DFT results

According to PBEsol, YCuSn in P63mc (lattice parameters set to YAuSn values) has a density of states within about 0.2 eV of the Fermi energy of 0.164 states/eV per atom. According to HSE12s, Ni5Al3 in Cmmm has a density of states within about 0.2 eV of the Fermi energy of 0.302 states/eV per atom.